First-principles data

formula  space group  case  theory  remark  ΔHf [eV atom⁻¹]
calcium praseodymium scandium oxide CaPr₂Sc₂O₇  I4/mmm  -  GGA-PBEsol  -  -3.33
CdAg₂GeTe₃S  P1  ordering with P1 symmetry, 50% of pairs unlike  r²SCAN  -  -0.25
titanium molybdenum tantalum sulfide TiMo₂TaS₈  P6̄m2  -  rev-vdW-DF2  -  -1.13
corundum-type Ta₂Mg₄O₉  P3̄c1  ordering with P3̄c1 symmetry, 50% of pairs unlike  r²SCAN  doubtful: it includes the strain energy of another functional's geometry  -3.14
Sn₂Cu₂PtCoZr₂  P4̄m2  -  HSE06  -  -0.46
CuSnGeO5  C2/c  -  vdW-DF-cx  doubtful: it includes the strain energy of another functional's geometry  -1.35
lithium mercury indium sulfide LiHg₂InS₄  Pmn2₁  -  GGA-PBEsol  -  -0.58
BaRhF6  R-3m  -  SOGGA  doubtful: it includes the strain energy of another functional's geometry  -2.46